DFT results

SevenNet-l3i5 (machine-learned potential) gives Ni5CuP (P4/mmm) a Voigt–Reuss–Hill shear modulus of 62.07 GPa, a Young's modulus E in the Hill approximation of 167.3 GPa, a stiffness matrix element C11 of 244.2 GPa, a stiffness matrix element C12 of 135.4 GPa, a stiffness matrix element C13 of 161.7 GPa and a stiffness matrix element C33 of 240.5 GPa.

PET-OMAD-S+D3(BJ) (machine-learned potential) gives C10H6N2O2 (P-1) a Voigt–Reuss–Hill shear modulus of 5.46 GPa, a Young's modulus E in the Hill approximation of 14.03 GPa and a polycrystalline Poisson's ratio ν (Hill average) of 0.284.

SevenNet-0 (machine-learned potential) predicts that RbZnInCl6 (P312) has a Voigt–Reuss–Hill shear modulus of 5.70 GPa, a Young's modulus E in the Hill approximation of 15.16 GPa, a stiffness matrix element C11 of 33.29 GPa, a stiffness matrix element C12 of 16.50 GPa, a stiffness matrix element C13 of 9.80 GPa and a stiffness matrix element C33 of 13.86 GPa.

PET-OMat-S (machine-learned potential) predicts that In2Al5P3As4 (R3m) has a Voigt–Reuss–Hill shear modulus of 36.69 GPa, a Young's modulus E in the Hill approximation of 92.81 GPa, a stiffness matrix element C11 of 120.4 GPa, a stiffness matrix element C12 of 41.25 GPa, a stiffness matrix element C13 of 33.88 GPa and a stiffness matrix element C33 of 132.8 GPa.

MACE-MPA-0 (machine-learned potential) gives Co5Al7 (Amm2) a Voigt–Reuss–Hill shear modulus of 50.75 GPa, a Young's modulus E in the Hill approximation of 135.3 GPa, a polycrystalline Poisson's ratio ν (Hill average) of 0.333, a polycrystalline longitudinal elastic wave velocity v_l of 6.223 km/s, a transverse wave speed c_T in a polycrystalline solid of 3.115 km/s and a Debye temperature from elastic constants of 444.8 K.

SG4 predicts that CdInAsTe (R3m) has a Voigt–Reuss–Hill shear modulus of 18.32 GPa, a Young's modulus E in the Hill approximation of 48.70 GPa, a stiffness matrix element C11 of 75.16 GPa, a stiffness matrix element C12 of 33.83 GPa, a stiffness matrix element C13 of 31.04 GPa and a stiffness matrix element C33 of 84.92 GPa.

r²SCAN+D3(BJ) predicts that CO2 (P4_2/mnm) has a Voigt–Reuss–Hill shear modulus of 4.69 GPa, a Young's modulus E in the Hill approximation of 12.02 GPa, a stiffness matrix element C11 of 10.60 GPa, a stiffness matrix element C12 of 7.76 GPa and a stiffness matrix element C13 of 8.22 GPa. Experiment gives CO2 (solid, Pa-3) a Young's modulus of 13.12 GPa (80 K).

vdW-DF gives HfFe2Ge (Fm-3m) (remark: doubtful: differences from other cells or methods may come from unequal k-meshes, smearings or other settings) a Voigt–Reuss–Hill shear modulus of 118.1 GPa, a Young's modulus E in the Hill approximation of 300.1 GPa, a stiffness matrix element C11 of 350.3 GPa, a stiffness matrix element C12 of 152.4 GPa and a stiffness matrix element C44 of 132.8 GPa.

PET-OMat-S (machine-learned potential) gives Mg8S3Se4Te (P4/mmm) a Voigt–Reuss–Hill shear modulus of 40.90 GPa, a Young's modulus E in the Hill approximation of 99.94 GPa, a stiffness matrix element C11 of 116.1 GPa, a stiffness matrix element C12 of 30.49 GPa, a stiffness matrix element C13 of 32.74 GPa and a stiffness matrix element C33 of 114.5 GPa.

PET-MAD-S 1.6+D3(BJ) (machine-learned potential) gives AsAt3 (R-3) a Voigt–Reuss–Hill shear modulus of 6.85 GPa, a Young's modulus E in the Hill approximation of 16.84 GPa, a stiffness matrix element C11 of 23.12 GPa, a stiffness matrix element C12 of 6.13 GPa, a stiffness matrix element C13 of 4.87 GPa and a stiffness matrix element C33 of 16.66 GPa.

PET-OMat-S (machine-learned potential) gives SrIrGaO6 (P312) a Voigt–Reuss–Hill shear modulus of 36.65 GPa, a Young's modulus E in the Hill approximation of 96.31 GPa, a stiffness matrix element C11 of 175.9 GPa, a stiffness matrix element C12 of 93.04 GPa, a stiffness matrix element C13 of 49.61 GPa and a stiffness matrix element C33 of 97.10 GPa.

r²SCAN predicts that In8P7Sb (P-4m2) (on the lattice of In8As7Sb) has a Voigt–Reuss–Hill shear modulus of 30.36 GPa, a Young's modulus E in the Hill approximation of 73.13 GPa, a stiffness matrix element C11 of 86.72 GPa, a stiffness matrix element C12 of 10.09 GPa and a stiffness matrix element C13 of 26.84 GPa.

PET-MAD-S 1.6 (machine-learned potential) gives GaTlF6 (R-3) a Voigt–Reuss–Hill shear modulus of 25.26 GPa, a Young's modulus E in the Hill approximation of 60.58 GPa, a stiffness matrix element C11 of 59.90 GPa, a stiffness matrix element C12 of 0.64 GPa, a stiffness matrix element C13 of 31.34 GPa and a stiffness matrix element C33 of 85.06 GPa.

MACE-MPA-0 (machine-learned potential) gives YZrSbO6 (P-31c) a Voigt–Reuss–Hill shear modulus of 63.78 GPa, a Young's modulus E in the Hill approximation of 164.7 GPa, a Γ-point frequency of the computational cell's topmost phonon branch of 649.9 cm^-1, a relative energy vs. P312 ordering of 0.416 meV per atom, a polycrystalline Poisson's ratio ν (Hill average) of 0.291 and a polycrystalline longitudinal elastic wave velocity v_l of 6.354 km/s.

PET-OMat-S (machine-learned potential) gives WC-type ZrSe a Voigt–Reuss–Hill shear modulus of 76.68 GPa, a Young's modulus E in the Hill approximation of 188.2 GPa, a stiffness matrix element C11 of 175.0 GPa, a stiffness matrix element C12 of 60.69 GPa, a stiffness matrix element C13 of 85.13 GPa and a stiffness matrix element C33 of 248.8 GPa.

r²SCAN predicts that TiPtSi (Pnma) has a Voigt–Reuss–Hill shear modulus of 104.6 GPa, a Young's modulus E in the Hill approximation of 268.1 GPa, a polycrystalline Poisson's ratio ν (Hill average) of 0.281, a polycrystalline longitudinal elastic wave velocity v_l of 5.818 km/s, a transverse wave speed c_T in a polycrystalline solid of 3.210 km/s and a Debye temperature from elastic constants of 434.0 K.

EAM (force field) gives Mg3WAu12 (P4/mmm) a Voigt–Reuss–Hill shear modulus of 26.05 GPa, a Young's modulus E in the Hill approximation of 73.16 GPa, a stiffness matrix element C11 of 145.0 GPa, a stiffness matrix element C12 of 117.2 GPa, a stiffness matrix element C13 of 118.6 GPa and a stiffness matrix element C33 of 142.6 GPa.

r²SCAN+D3(BJ) gives C7H6IN3O4S2 (P1) a Voigt–Reuss–Hill shear modulus of 9.12 GPa, a Young's modulus E in the Hill approximation of 23.54 GPa and a polycrystalline Poisson's ratio ν (Hill average) of 0.291.

SevenNet-l3i5+D3(BJ) (machine-learned potential) gives Y2CI2 (P-3m1) a Voigt–Reuss–Hill shear modulus of 19.34 GPa, a Young's modulus E in the Hill approximation of 50.04 GPa, a stiffness matrix element C11 of 97.34 GPa, a stiffness matrix element C12 of 33.29 GPa, a stiffness matrix element C13 of 15.64 GPa and a stiffness matrix element C33 of 57.81 GPa.

SevenNet-l3i5 (machine-learned potential) predicts that Sc3Ir2Ag3 (P-62m) has a Voigt–Reuss–Hill shear modulus of 33.83 GPa, a Young's modulus E in the Hill approximation of 92.21 GPa, a stiffness matrix element C11 of 174.5 GPa, a stiffness matrix element C12 of 95.84 GPa, a stiffness matrix element C13 of 88.22 GPa and a stiffness matrix element C33 of 129.4 GPa.

SevenNet-0 (machine-learned potential) predicts that ordered Mg0.5Zn0.5PbP2O8 (C2/m) has a Voigt–Reuss–Hill shear modulus of 36.61 GPa, a Young's modulus E in the Hill approximation of 90.94 GPa, a polycrystalline Poisson's ratio ν (Hill average) of 0.242, a polycrystalline longitudinal elastic wave velocity v_l of 4.718 km/s, a transverse wave speed c_T in a polycrystalline solid of 2.752 km/s and a Debye temperature from elastic constants of 390.0 K.

r²SCAN gives W3Pt (Pm-3n) (on the lattice of V3Pt) a Voigt–Reuss–Hill shear modulus of 173.7 GPa, a Young's modulus E in the Hill approximation of 472.0 GPa, a stiffness matrix element C11 of 1018 GPa, a stiffness matrix element C12 of 325.4 GPa, a stiffness matrix element C44 of 105.2 GPa and a polycrystalline Poisson's ratio ν (Hill average) of 0.359.

MACE-MPA-0 (machine-learned potential) gives CuNiPt6 (I4/mmm) a Voigt–Reuss–Hill shear modulus of 70.28 GPa, a Young's modulus E in the Hill approximation of 191.4 GPa, a stiffness matrix element C11 of 299.1 GPa, a stiffness matrix element C12 of 207.8 GPa, a stiffness matrix element C13 of 198.4 GPa and a stiffness matrix element C33 of 278.6 GPa.

MACE-MPA-0 (machine-learned potential) predicts that Sc2AsSb (R-3m) has a Voigt–Reuss–Hill shear modulus of 44.13 GPa, a Young's modulus E in the Hill approximation of 110.1 GPa, a total-energy difference E − E_P63/mmc of 12.10 meV per atom, a polycrystalline Poisson's ratio ν (Hill average) of 0.247, a polycrystalline longitudinal elastic wave velocity v_l of 5.041 km/s and a transverse wave speed c_T in a polycrystalline solid of 2.921 km/s.

PET-MAD-S 1.6 (machine-learned potential) predicts that ordered Mg0.125Hg0.5Zn0.375Te (P3m1) has a Voigt–Reuss–Hill shear modulus of 14.45 GPa, a Young's modulus E in the Hill approximation of 38.82 GPa, a stiffness matrix element C11 of 60.85 GPa, a stiffness matrix element C12 of 32.83 GPa, a stiffness matrix element C13 of 26.54 GPa and a stiffness matrix element C33 of 77.97 GPa.

EAM (force field) predicts that Ag2AuCu5 (Amm2) has a Voigt–Reuss–Hill shear modulus of 25.10 GPa, a Young's modulus E in the Hill approximation of 70.29 GPa, a polycrystalline Poisson's ratio ν (Hill average) of 0.400, a polycrystalline longitudinal elastic wave velocity v_l of 3.754 km/s, a transverse wave speed c_T in a polycrystalline solid of 1.531 km/s and a Debye temperature from elastic constants of 213.3 K.

PET-OMat-S (machine-learned potential) predicts that VMoB2 (Cc) has a Voigt–Reuss–Hill shear modulus of 198.6 GPa, a Young's modulus E in the Hill approximation of 481.8 GPa, a Γ-point frequency of the computational cell's topmost phonon branch of 772.0 cm^-1, a relative energy vs. Amm2 ordering of 11.67 meV per atom, a polycrystalline Poisson's ratio ν (Hill average) of 0.213 and a polycrystalline longitudinal elastic wave velocity v_l of 8.722 km/s.

PET-OMat-S (machine-learned potential) gives SrPdSb (P6_3/mmc) a Voigt–Reuss–Hill shear modulus of 17.73 GPa, a Young's modulus E in the Hill approximation of 47.95 GPa, a stiffness matrix element C11 of 105.2 GPa, a stiffness matrix element C12 of 76.10 GPa, a stiffness matrix element C13 of 34.80 GPa and a stiffness matrix element C33 of 50.31 GPa.

PET-MAD-S 1.6+D3(BJ) (machine-learned potential) predicts that RbCdInCl6 (P312) has a Voigt–Reuss–Hill shear modulus of 7.15 GPa, a Young's modulus E in the Hill approximation of 18.95 GPa, a stiffness matrix element C11 of 37.91 GPa, a stiffness matrix element C12 of 20.22 GPa, a stiffness matrix element C13 of 13.72 GPa and a stiffness matrix element C33 of 15.58 GPa.

MACE-MPA-0 (machine-learned potential) predicts that ordered Sn0.5Ge0.5S2 (P-42c) has a Voigt–Reuss–Hill shear modulus of 11.27 GPa, a Young's modulus E in the Hill approximation of 29.01 GPa, a stiffness matrix element C11 of 38.98 GPa, a stiffness matrix element C12 of 6.82 GPa, a stiffness matrix element C13 of 20.37 GPa and a stiffness matrix element C33 of 33.68 GPa.

MACE-MPA-0 (machine-learned potential) gives Ba2RuCdO6 (Fm-3m) a Voigt–Reuss–Hill shear modulus of 45.37 GPa, a Young's modulus E in the Hill approximation of 119.6 GPa, a stiffness matrix element C11 of 178.1 GPa, a stiffness matrix element C12 of 74.93 GPa, a stiffness matrix element C44 of 41.65 GPa and a polycrystalline Poisson's ratio ν (Hill average) of 0.318.

PET-OMat-S (machine-learned potential) gives Hf4V5 (I4/mmm) a Voigt–Reuss–Hill shear modulus of 13.92 GPa, a Young's modulus E in the Hill approximation of 40.10 GPa, a stiffness matrix element C11 of 145.5 GPa, a stiffness matrix element C12 of 93.14 GPa, a stiffness matrix element C13 of 91.42 GPa and a stiffness matrix element C33 of 162.8 GPa.